Computed values

Formula  Symmetry  Case  Functional  Remark  Result
tetragonal ordered Ba0.5Sr0.5MgSi  No. 99  -  MS1  -  average DOS within approximately ±0.4 eV of the Fermi level 0.085 states/eV per atom
rhombohedral Ce5Fe2B6  No. 166  -  HISS  doubtful: this method may have relaxed the cell to another structure than the given one  average DOS within approximately ±0.4 eV of the Fermi level 0.478 states/eV per atom
orthorhombic Sr3PdP4  No. 71  Ba-on-Sr substitution (8-fold site), 1 out of 12  DFT-HSE06  -  average DOS within approximately ±0.4 eV of the Fermi level 0.113 states/eV per atom
tetragonal ScTiCu4GaAl  No. 123  Sn-on-Al substitution, 1 out of 4  GAM  -  average DOS within approximately ±0.4 eV of the Fermi level 0.344 states/eV per atom
trigonal Hf2ZrC2N  No. 156  B-on-C substitution (next to 6 Hf), 5.56% B-doped  DFT-HSE06  -  average DOS within approximately ±0.4 eV of the Fermi level 0.127 states/eV per atom
tetragonal Hf2TiOs  No. 123  -  DFT-PBEsol  -  average DOS within approximately ±0.4 eV of the Fermi level 1.130 states/eV per atom
monoclinic TaMn2S6  No. 12  neutral interstitial H atom, 27-atom supercell  DFT-r2SCAN  -  average DOS within approximately ±0.4 eV of the Fermi level 0.353 states/eV per atom; spin polarization ratio near the Fermi energy -28.08 %; total magnetic moment per cell 14.57 μB; largest atomic spin magnetic moment 2.830 μB
PdAu2Sn3  R-3c  Ga substituting for Sn, 8.33% Ga  DFT-r2SCAN  -  average DOS within approximately ±0.4 eV of the Fermi level 0.346 states/eV per atom